Computed values

DD-PBE0 on HSE06 geometries run on diamond cubic elemental silicon, substitutional Mn dopant, charge 0, spin 3/2, about C3v symmetry, nucleus: Si with 4 Si at 2.35 to 2.37 Å, 3.84 Å from the atom with the most spin, mean of 6 alike (remark: may be spin-contaminated) finished: net unpaired spin inside the atomic Voronoi polyhedron = -0.014 electrons
PBEsol on HSE06 geometries run on hexagonal gallium(III) nitride, Mn atom occupying a Ga lattice site, charge 0, spin 2, about C3v symmetry, nucleus: Mn with 4 N at 1.91 to 2.01 Å, part of the defect and with the most spin finished: net unpaired spin inside the atomic Voronoi polyhedron = 3.536 electrons